Calculated properties

C4Cr4U (I4/m, #87)
functional: r2SCAN
density: 8.39 g cm⁻³
cohesive energy per atom: 5.68 eV atom⁻¹
total DOS at the Fermi energy: 0.372 per eV per atom

2H-AlCuO2 (P6_3/mmc, #194)
functional: r2SCAN
density: 5.14 g cm⁻³
energy relative to the most stable decomposition products: -27 meV per atom
cohesive energy per atom: 5.58 eV atom⁻¹
expt.: AlCuO2 (rhombohedral, R-3m): density 5.104 g/cm³ (X-ray)